DFT results

* amorphous SiO2 (4.1 OH/nm²), etch step (*O)3Si(OH) + SF4(g) → (*O)3SiF + SF3(OH)(g) (SF4 replacing OH), at one SiO₄ unit with initial-state Si–O distances of 1.59, 1.61, 1.64 and 1.65 Å, lateral cell area 1.45 nm²: RPBE//r2SCAN+rVV10 (remark: not checked against measurements; a better way to the gas may need less; one patch of a glass that a learned potential made; one site of one small amorphous model; the surface is metastable, as it has a lower form) desorption energy (E_des) of the gas-phase product -0.44 eV
* Cl-terminated Si(001)-(2×1) with rebonded SB steps, reaction Si2H6(g) + Cl* → SiH3* + SiH3Cl(g) (exchange with a surface group; the two bonds swap partners) at a surface Si atom that is rebonded to a step, slab model with a 4.73 nm² lateral cell: r2SCAN+rVV10 (remark: not checked against measurements; includes a rearrangement after desorption; other bonds change too; the product isn't quite the equation's) E_des of the gaseous product -1.77 eV